Calculations on interstitial H in amorphous InGaZnO4 (charge +1, as a hydroxyl whose O is bonded to Ga at 1.88 Å, In at 2.23 Å, with the next O 1.67 Å from H) with r²SCAN (remark: a learned potential made the glass; this method's wavenumbers just missed their lab check) yield a harmonic O-H stretch wavenumber of 3164 cm-1, a O-H bond length of 0.992 Å and a Bader charge of H of 0.63 e.